amorphous InGaZnO4 quenched at 3 K/ps, O atom (neighbours Zn at 1.85 Å (which has 4 O), Zn at 1.92 Å (5 O), Zn at 2.07 Å (4 O), In at 2.13 Å (5 O)), defect-free, quenched sample 6, 1 eV broadening, energy scale calibrated to ZnO's measured peak by r2SCAN with a full core hole (remark: not checked against measurements; a learned potential made the glass) -> O K-edge XANES peak height (absolute cross section, peak 1 of 3) 0.82 Mb, absolute height of the 2nd of 3 peaks in the oxygen K-edge absorption spectrum 0.87 Mb, maximum cross-section of the 3rd of 3 peaks in the O K-edge absorption spectrum 0.82 Mb